DFT results

Calculations on Y substituting for Al adjacent to Ti substituting for Al in wurtzite AlN (P6_3mc, hexagonal) (charge -1, spin 1, about Cs symmetry, nucleus: Al with 4 N at 1.83 to 1.91 Å, 3.17 Å from the atom with the most spin, mean of 2 alike) with HSE06 (remark: the isotropic part lacks core polarization) yield a ²⁷Al isotropic hyperfine coupling constant of 5.29 MHz and an axial part b of the aluminum-27 hyperfine interaction (A∥ = A_iso + 2b) of 0.60 MHz.
Calculations on Zn substituting for Al adjacent to Zn substituting for Al in sapphire (Al2O3) (charge 0, spin 1, about Ci symmetry, nucleus: Al with 6 O at 1.84 to 2.00 Å, 1.85 Å from the atom with the most spin, mean of 2 alike) with HSE06 (remark: HSE06, which gave the structure, may spread the hole too far; the isotropic part lacks core polarization) yield a ²⁷Al isotropic hyperfine coupling constant of -10.2 MHz and an axial part b of the aluminum-27 hyperfine interaction (A∥ = A_iso + 2b) of 0.60 MHz.